Simulation summary

Within r2SCAN ΔSCF on r2SCAN+rVV10 geometries, a W atom (bonded to O and 4 Cl, and to Si and Ni of the surface) of intact adsorbed WOCl4 on bare NiSi(010), in the setting Pnma, whose b is the shortest axis (coverage 0.89 per nm²) (remark: not checked against measurements; the thin slab distorts; the surface is metastable, as it has a lower form; at best metastable, as a reacted form is lower; less sure for a transition metal in a compound) is found to have an EB(W 4f7/2) + φ(adsorbate-free surface) − EB(W 4f7/2 of gaseous WOCl4, site bonded to O and 4 Cl) of -5.51 eV, an initial-state part of the W 4f7/2 shift (relative to W bonded to O and 4 Cl in gaseous WOCl4, after adding the adsorbate-free surface's work function) of -2.03 eV and a final-state (screening) part of the W 4f7/2 shift (relative to W bonded to O and 4 Cl in gaseous WOCl4, after adding the adsorbate-free surface's work function) of -3.48 eV.
Within HSE06 (partly with r2SCAN force constants) + T-matrix and Boltzmann transport, Ge on the P site in ZB indium monophosphide (-1 charge state, 1 × 10²⁰ defects per cm³, excluding phonon scattering by free carriers) (remark: the same calculation in r2SCAN missed its lab check on dopants that give free carriers; the defect's scattering is probably a little low) is found to have a lattice thermal conductivity reduction at 300 K of 42 % and a Δ(1/κ) at 300 K of 10 m K/kW.
interfacial O in the Cu(111)/Ta-TaN(0001) coincidence interface (Ta-terminated TaN, WC structure type) (Γ = 1/0.66 atoms/nm², 4:3 interface supercell, twisted by 30°, TaN lattice strained -0.6% and -0.6%) was studied in RPBE (remark: the same calculation in r2SCAN missed its lab check; an idealized interface, with no sites tried inside the TaN; the conductor would break within itself first), where its effect of solute on work of separation, per solute atom, Rice-Wang (positive = cohesion-enhancing, negative = embrittling), TaN-side fracture surface carrying the solute equals -2.83 eV.
Within CCSD(T)//PBE0-D3(BJ), the gas-phase reaction TaMe3 → TaMe2 + Me (remark: a ground state's spin is unsure) is found to have a bond-breaking enthalpy at 298 K of 306.2 kJ mol⁻¹.
Within r2SCAN+rVV10, the reaction BH2* → BH* + H* (decomposition of an adsorbed fragment; the group's H moves to a surface C atom that is two bonds from its site) at two neighbouring atoms of a step's edge (C-BH2 and bare C) on otherwise H-passivated 4H-SiC(0001) surface with bilayer-high steps (periodic surface cell, 2.62 nm²) (remark: other bonds change too) is found to have a difference in zero-point energy between products and reactants (products minus reactants) of 0.09 eV.
A N–Ga defect pair (N_O–Ga_Si) in alpha-quartz silicon(IV) oxide in P3221 (charge state 0, total spin 1, approximate point group C1) was studied in r2SCAN on HSE06 geometries (remark: such values missed their lab check; not corrected for spin contamination; values under 150 MHz may be the supercell's), where its axial ZFS DSS from the spin-spin interaction alone equals 50988 MHz and its spin-spin ZFS parameter abs(ESS) equals 119 MHz.
a (110)-oriented orthorhombic scandium monosilicide surface in Cmcm (outer planes as cut: Si/Sc/Sc/Si at depths of 0.0/1.0/2.1/3.1 Å, axes: 4.0 × 9.9 × 3.7 Å) was studied in r2SCAN+rVV10//rev-vdW-DF2 (remark: not checked against measurements), where its work function equals 4.91 eV.
An O atom (bonded to 2 In, 1 Ga and 1 Zn at 1.90 to 2.46 Å) in amorphous In-Ga-Zn oxide (In:Ga:Zn = 5:1:6) (defect-free, quenched sample 4) was studied in r2SCAN with semicore states (remark: such values missed their lab check; a learned potential made the glass), where its NQCC C_Q for ¹⁷O equals -2.62 MHz.
Within PBEsol on r2SCAN geometries, Rh_Ru in a-Ru50Zr50 (mean across local environments, one per site) (remark: the same calculation in r2SCAN missed its lab check; a learned potential made the glass; sites were chosen for an easy hop of the host's atom) is found to have a vacancy-mechanism activation energy referenced to Ru self-diffusion, ΔEm − Eb with Eb positive for attraction of -0.07 eV.
the reaction MoH2Cp2* → MoH2(cyclo[CCHCHCHCH])(Cp)* + H* on Mo(110) precovered with 1.7 (Cp) per nm² (cell cross-section 1.75 nm^2) was studied in harmonic transition-state theory on RPBE//rev-vdW-DF2 (remark: may be too fast, as any rise to the separated fragments isn't counted), where its base-10 logarithm of the forward reaction rate constant in s⁻¹ at 200 °C equals 3.8, its base-10 logarithm of the forward reaction rate constant in s⁻¹ at 300 °C equals 5.4, its base-10 logarithm of the forward reaction rate constant in s⁻¹ at 400 °C equals 6.5 and its common logarithm of the reaction probability per surface collision from the gas phase at 300 °C, layer blocking not included equals -0.3.
Within PBE0-D3(BJ)//ωB97X-D3(BJ), gaseous MoCl4(PMe3)2⁻ (quartet, anion of: tetrachlorobis(trimethylphosphine)molybdenum) (remark: the doublet is spin-contaminated, so the true gap may differ much) is found to have a relative electronic energy of the doublet state (quartet = 0) of 0.55 eV.
Within harmonic transition-state theory on RPBE//rev-vdW-DF2, HCHO* → HCO* + H* on the Si-terminated Mo3Si(110) surface is found to have a base-10 logarithm of the forward reaction rate constant in s⁻¹ at 200 °C of 7.2, a base-10 logarithm of the forward reaction rate constant in s⁻¹ at 300 °C of 8.3, a base-10 logarithm of the forward reaction rate constant in s⁻¹ at 400 °C of 9.0, a log10 kb (s⁻¹ per site, unit coverages) at 300 °C of 12.3 and a log10 of the probability of reaction per surface impingement from the gas at 300 °C of -3.7.
Within RPBE, a Mg-vacancy complex (V_Rh–Mg_Rh) in face-centered cubic elemental rhodium (minimum-energy geometry along the jump path) (remark: the same calculation in PBEsol missed its lab check) is found to have an Ω_rel of -2.2 Å³.
Within HSE06 ΔSCF on HSE06+D3(BJ) geometries, the mean line of the regular Si atoms inside the amorphous SiO2 in a stack of amorphous SiO2 on monolayer MoS2 (remark: one small model of the interface) is found to have a core-level Si 2p binding energy (from the valence band maximum of monolayer MoS2, calibrated to one measured line) of 102.32 eV.
monoclinic gallium sesquioxide in C2/m (monoclinic β-gallia structure with a > c > b and β = 104°, tensile loading in the [10-1] direction, all other stresses zero) was studied in DFT (PBEsol) (remark: past the first instability in r2SCAN), where its tensile Cauchy stress σ at a strain of 10% equals 14.2 GPa, its tensile Cauchy stress σ at a strain of 10.6% equals 14.3 GPa, its tensile Cauchy stress σ at a strain of 10.9% equals 14.1 GPa, its tensile Cauchy stress σ at a strain of 11.2% equals 13.6 GPa and its tensile Cauchy stress σ at a strain of 12.5% equals 10.8 GPa.
Within ωB97X-D3(BJ), gaseous MoMe5 (name: pentamethylmolybdenum) is found to have a distance from the Mo centre to the nearest ligand C atom of 2.072 angstrom, a max. central atom-ligand distance d(Mo-C) of 2.114 angstrom, a smallest C–Mo–C bond angle of 80 deg and a max. bond angle C-Mo-C of 132 deg.
one F atom replacing one O atom in a-InGaZnO4 at a reduced density of 5.53 g/cm³ (O site, original bond lengths 1.90 Å (Ga) and 2.25, 2.25, 2.32 Å (In), Fermi energy at the CBM, relative to ½F2 and ½O2) was studied in hybrid DFT (HSE06) (remark: a learned potential made the glass; not checked against measurements; one site in one model), where its E_f (q = +1) equals -1.14 eV.
Within transition-state theory with Eckart tunneling on r2SCAN-D4//ωB97X-D3(BJ), the gas-phase silylation Ru(C2H5)Cp(CO)2 + SiH4 → Ru(SiH3)Cp(CO)2 + C2H6 (remark: not checked against measurements; part of the path wasn't followed, so the barrier may be higher) is found to have a log₁₀[k∞(100 °C)/(cm³ molec⁻¹ s⁻¹)] of -32.5, a log₁₀[k∞(200 °C)/(cm³ molec⁻¹ s⁻¹)] of -28.4, a log₁₀[k∞(300 °C)/(cm³ molec⁻¹ s⁻¹)] of -25.7 and a log₁₀[k∞(400 °C)/(cm³ molec⁻¹ s⁻¹)] of -23.7.
Within PBEsol on rescaled r2SCAN geometries, one additional N atom incorporated in an amorphous Ta4N5 matrix (single-cell value without ZPE, topmost saddle of the optimal percolation path, neighbors Ta (1.87 Å), Ta (1.93 Å), Ta (2.06 Å)) (remark: not checked against measurements; an unconverged hop may be higher; exchange with the host's own atoms wasn't searched, and may be easier; for H in metallic glasses such barriers are mostly above the measured ones; a learned potential made the glass) is found to have a permeation activation energy (per atom, referenced to gas-phase N2) of 1.77 eV.
the gas-phase dissociative electron attachment e⁻ + Ni(OH)(Me-amd) → Ni(Me-amd)⁻ (rearranged) + OH (Me-amd: N,N'-dimethylacetamidinato) was studied in ωB97M-V//ωB97X-D3(BJ) (remark: not checked against measurements; spin-contaminated; lacks the spin-orbit correction), where its 0 K thermochemical threshold energy equals 3.44 eV.
the gas-phase reaction HMe-amd → CH3NHC(CH3)N + CH3 (HMe-amd: N,N'-dimethylacetamidine) was studied in a collision-limit estimate on r2SCAN-D4//PBE0-D3(BJ) with Lindemann falloff (remark: not checked against measurements), where its upper bound on the rate constant as log10(k/s⁻¹), 300 °C, 100 Pa N2 equals -7.6.
Within r2SCAN+rVV10, the reaction Ru(tmm)(CO)3 → C7H5O3Ru* + H* (by C-H scission; Ru(tmm)(CO)3 = tricarbonyl(trimethylenemethane)ruthenium) at a full inhibitor layer of 3-hexyne (bound by hexyne → C6H9* + ½ H2; 3.4 per nm²) on bare Co(0001) (1.47 nm² cell) is found to have a partial charge of the reacting Co atom at the transition state from Bader analysis of 0.15 e, a partial charge of the reacting C atom at the transition state from Bader analysis of -0.43 e and a partial charge of the reacting H atom at the transition state from Bader analysis of -0.14 e.
Within r2SCAN + Landauer transport, the Σ5 (310)[001] symmetric tilt GB in CsCl-type RuAl with Mg on Al sites (solute coverage 1.18 atoms/nm²) (remark: this method missed its lab check on pure metals' clean boundaries; may not be converged) is found to have an impurity-induced excess boundary resistance (resistance × area) of 0.040 fΩ m², a Sharvin-corrected specific resistance of 2.43 fΩ m², a R̄ of 76.1 % and a specific Landauer conductance (per unit area) of 0.3129 ×10¹⁵ S/m².
Within hybrid DFT (HSE06), a Ga vacancy near the interface of Al2O3 on GaN(0001) (6.1 Å into GaN from interface 1, Ga-face GaN (0001) / Al2O3, 4-fold N coordination) (remark: one site in one model; not converged with the cell's size; this method missed its lab check) is found to have a Hubbard U of the defect level, U_eff, with q = -2 as the middle charge state of 0.22 eV.